1. Ir5Ni3Ge4 [Pmm2], at 6 GPa: r2SCAN meta-GGA density of states within about 0.4 eV of the Fermi level 0.533 states/eV per atom
2. TiTaNbAl9 [Fmm2], applied [001]–[010] shear of +3%: WC density of states within about 0.4 eV of the Fermi level 0.270 states/eV per atom
3. TaVSi4 [P2], +1% equibiaxial strain in (100): r2SCAN meta-GGA density of states within about 0.4 eV of the Fermi level 0.367 states/eV per atom
4. Mn2Fe5NiB4 [Pm]: DFT-LDA density of states within about 0.4 eV of the Fermi level 1.041 states/eV per atom, spin polarisation near the Fermi level -1.31 %, largest spin moment on one atom 1.324 μB